Simulation summary

Formula & Symmetry & Case & Method & Remark & Surface energy [J/m2] \\
\hline
Y2Ni3B6(010) slab & Cmmm & 4.3 Å thick film & MS-PBEl & doubtful: it includes the strain energy of another functional's geometry & 2.9 \\